Within GGA-PBEsol, rock-salt HfC (space group Fm-3m) (-3% uniaxial strain along [001], other dimensions held) is found to have a lowest zone-centre optic mode frequency (negative when imaginary) of 441.6 1/cm.
Within PET-OMat-S (machine-learned potential), copper dialuminide (space group P-3m1, no. 164) is found to have a lowest zone-centre optic mode frequency (negative when imaginary) of 102.2 1/cm.
InBN2 (space group P3m1) was studied in GGA-PBEsol, where its lowest zone-centre optic mode frequency (negative when imaginary) equals 175.3 1/cm.
In2GaAlSb4 (space group P3m1, no. 156) ((0001) biaxial strain, ε = +2.4%) was studied in GGA-PBEsol, where its lowest zone-centre optic mode frequency (negative when imaginary) equals 27.84 1/cm.
Within MACE-MPA-0 (machine-learned potential), BiSbO2Se2 (space group Cmmm) (remark: doubtful: it relaxed to a cell whose proportions differ from the given one's by over 8%) is found to have a lowest zone-centre optic mode frequency (negative when imaginary) of -60.29 1/cm.
InB3P4 (space group P-43m, no. 215) was studied in WC, where its lowest zone-centre optic mode frequency (negative when imaginary) equals 130.1 1/cm.
Within MACE-MPA-0 (machine-learned potential), Ca2Si2AsP2Cl3 (space group Cm, no. 8) is found to have a lowest zone-centre optic mode frequency (negative when imaginary) of -117.5 1/cm.
Within PET-OMat-S (machine-learned potential), Sc2NAs (space group P3m1) is found to have a lowest zone-centre optic mode frequency (negative when imaginary) of 90.52 1/cm.
Within GGA-PBE, TiMoN2 (space group P63/mmc) is found to have a lowest zone-centre optic mode frequency (negative when imaginary) of 126.3 1/cm.
Within GGA-PBEsol, LiPdGa2 (space group Fm-3m, no. 225) is found to have a lowest zone-centre optic mode frequency (negative when imaginary) of 147.4 1/cm.
Within rVV10, 2H graphite (carbon) ((0001) biaxial strain, ε = +2%) (remark: doubtful) is found to have a lowest zone-centre optic mode frequency (negative when imaginary) of 34.99 1/cm.
HfPtS2Se2 (space group Pm, no. 6) (+2.25% shear deformation between [010] and [100]) was studied in PET-OMAD-S+D3(BJ) (machine-learned potential), where its lowest zone-centre optic mode frequency (negative when imaginary) equals 77.32 1/cm.
Within MACE-MPA-0 (machine-learned potential), InAgO (space group P4/mmm, no. 123) is found to have a lowest zone-centre optic mode frequency (negative when imaginary) of -153.1 1/cm.
Within GGA-PBE, SnGe (space group P63mc) (-1.2% biaxial strain in the (11-20) plane) is found to have a lowest zone-centre optic mode frequency (negative when imaginary) of 34.95 1/cm.
Within GGA-PBEsol, L12 LaPd3 (space group Pm-3m) (-1% biaxial strain in the (001) plane) is found to have a lowest zone-centre optic mode frequency (negative when imaginary) of 101.6 1/cm.
Within GGA-PBE, Al3PAs2 (space group Imm2) (+1% uniaxial strain along [100]) is found to have a lowest zone-centre optic mode frequency (negative when imaginary) of 97.01 1/cm and a mean electronic dielectric constant ε∞ of 9.085.
Within GFN1-xTB (tight binding), WSSe (space group R3m) is found to have a lowest zone-centre optic mode frequency (negative when imaginary) of 214.1 1/cm.
cubic nickel diarsenide was studied in PET-OMat-S (machine-learned potential), where its lowest zone-centre optic mode frequency (negative when imaginary) equals 95.68 1/cm.
dipotassium telluride (space group Fm-3m, no. 225) was studied in GGA-PBE, where its lowest zone-centre optic mode frequency (negative when imaginary) equals 99.05 1/cm, its mean electronic dielectric constant ε∞ equals 3.477, its mean long-wavelength refractive index equals 1.865 and its birefringence (ne − no) equals 0.000.
cesium trichlorogermanate (space group Pm-3m, no. 221) (using the CsGeBr3 cell parameters) was studied in CHGNet 0.3.0 (machine-learned potential), where its lowest zone-centre optic mode frequency (negative when imaginary) equals -194.2 1/cm.
InGa3Se2S2 (space group P3m1, no. 156) was studied in PET-OMat-S+D3(BJ) (machine-learned potential), where its lowest zone-centre optic mode frequency (negative when imaginary) equals 21.15 1/cm.
Within GGA-PBEsol, a sheet of PtSe2 (-0.75% biaxial strain in its plane) is found to have a lowest zone-centre optic mode frequency (negative when imaginary) of 179.4 1/cm.
Within GGA-PBEsol, C15 ScAl2 (space group Fd-3m, no. 227) (pressure: 2.5 GPa) is found to have a lowest zone-centre optic mode frequency (negative when imaginary) of 164.4 1/cm.
Li2NbBiO6 (space group R-3, no. 148) was studied in PET-MAD-S 1.6 (machine-learned potential), where its lowest zone-centre optic mode frequency (negative when imaginary) equals 104.3 1/cm.